| formula | symmetry | system | method | remark | result |
|---|---|---|---|---|---|
| NaLaTi₂O₆ | P4/mmm, No. 123 | -2% (100) biaxial strain | r2SCAN | doubtful | mean electron mass 0.65 m_e |
| Co₂FeNi₆ | C2/m, No. 12 | - | r2SCAN | - | energy of formation -0.04 eV/atom |
| Ag₄Mg₅In | P4/mmm, No. 123 | - | vdW-DF-cx | doubtful: it includes the strain energy of another functional's geometry | energy of formation -0.21 eV/atom |
| LiAg₂TaSe₄ | P222, No. 16 | - | r2SCAN | - | volume 26.2 Å³/atom |
| MnFeNi₄ | Pmmm, No. 47 | - | MACE-MPA-0 (machine-learned potential) | - | volume 11.5 Å³/atom |
| Ti₃Ga₂ | P4/mbm, No. 127 | - | vdW-DF3-opt2 | - | density of states within about 0.2 eV of the Fermi level 1.290 states/eV per atom |
| RuSe₄ | C2/m, No. 12 | -1.5% (001) biaxial strain | r²SCAN+rVV10 | - | lattice constant a 11.59 Å; lattice constant b 3.734 Å; lattice constant c 4.942 Å; density 6.647 g/cm³; mean distance to the nearest neighbour 2.420 Å; shortest distance from Se to its first shell of neighbours 2.404 Å |
| Ag₇Cu | Fm3̄m, No. 225 | - | r2SCAN | - | density of states within about 0.2 eV of the Fermi level 0.277 states/eV per atom |
| SrLa2PbO6 | R-3 | - | PBEsol | - | elastic Debye temperature 326.3 K |
| HgZn₂Te₃ | Imm2, No. 44 | - | Stillinger-Weber (force field) | - | volume 30.1 Å³/atom |
| MnPtCo₄ | Cmmm, No. 65 | - | PET-OMat-S (machine-learned potential) | - | energy of formation -0.07 eV/atom |
| MnPb2 | I4/mcm | - | PBEsol | not the ground state | density 11.60 g/cm³; mean distance to the nearest neighbour 2.890 Å; lattice constant a 6.935 Å; lattice constant c 5.586 Å; mean distance from the Pb site to its 15 nearest neighbours 3.374 Å |
| Sr₂FePtO₆ | R3̄, No. 148 | using the Ca₂FePtO₆ cell parameters | r2SCAN | - | net moment 0.50 μB/atom |
| Fe3Sn2Ge | P6/mmm | spins up-up-down | mTASK | doubtful | density of states within about 0.2 eV of the Fermi level 0.532 states/eV per atom |
| Mn₂IrN | P6̄m2, No. 187 | - | r2SCAN | - | volume 10.0 Å³/atom |
| ZrNb₆Au | Amm2, No. 38 | - | PET-MAD-S 1.6 (machine-learned potential) | - | lowest optical phonon at the zone centre (negative if imaginary) 89.90 cm⁻¹ |
| CaFeSi₂ | Cmcm, No. 63 | pressure: 5 GPa | PBEsol | - | net moment 0.00 μB/atom |
| Zr₂AgNi₃In₂ | P4̄m2, No. 115 | uniaxial [001] strain of -3% | SOGGA11 | - | volume 17.4 Å³/atom |
| Cu₄Al₂InBS₈ | C2, No. 5 | +0.5% (001) biaxial strain | PBEsol | - | hole mass (harmonic mean over directions) 0.743 m_e; energy relative to the unstrained cell 0.375 meV/atom; mean in-plane stress, positive in tension 0.793 GPa |
| Cd₃Hg₂Se₄Te | Imm2, No. 44 | - | GW (G₀W₀@HSE06) | - | calculated smallest direct gap 0.697 eV |
| Ta₂Ti₃Si₄ | P2₁/c, No. 14 | - | PBEsol | - | energy of formation -0.80 eV/atom |
| TiNb₂ | Cmcm, No. 63 | -1% (100) biaxial strain | r2SCAN | - | lattice constant a 3.382 Å; lattice constant b 12.96 Å; lattice constant c 4.792 Å; density 7.388 g/cm³; mean distance to the nearest neighbour 2.710 Å; shortest distance from Ti to its first shell of neighbours 2.745 Å |
| RbTlAg2Te2 | P-3m1 | on the lattice of RbKAg2Te2 | LDA | - | calculated band gap 0.21 eV |
| BaTi2O5 | C2/m | +1.12% shear strain between [100] and [010] | PBEsol | - | energy relative to the unstrained cell 0.415 meV/atom; shear stress 0.948 GPa |
| C₁₈H₁₄O₂Se₂ | P1̄, No. 2 | using the C₁₈H₁₄O₂S₂ cell parameters | r²SCAN+rVV10 | - | mean electron mass 1.14 m_e |
| NiMoF6 | R-3 | - | PBEsol+SOC | - | net moment 0.00 μB/atom |
| BiInSe₂Te | R3̄m, No. 166 | - | mBEEF | - | hole mass (harmonic mean over directions) 1.114 m_e |
| MgCu₂SnTe₄ | I4̄2m, No. 121 | - | r2SCAN | - | lattice constant a 6.228 Å; lattice constant c 12.36 Å; density 5.406 g/cm³; mean distance to the nearest neighbour 2.641 Å |
| PtF₂ | Pa3̄, No. 205 | - | PBEsol | - | volume 12.8 Å³/atom |
| Ti₅C₂N₃ | Immm, No. 71 | (001) in-plane biaxial strain of +3%, no out-of-plane cell relaxation | PBEsol | - | density of states within about 0.2 eV of the Fermi level 0.365 states/eV per atom; energy relative to the unstrained cell 35.29 meV/atom; mean in-plane stress, positive in tension 18.54 GPa |
| Ag₂UO₄ | Cmmm, No. 65 | - | SevenNet-l3i5 (machine-learned potential) | - | volume 17.6 Å³/atom |
| CuO | Cmce | - | LDA | - | calculated band gap 0.00 eV |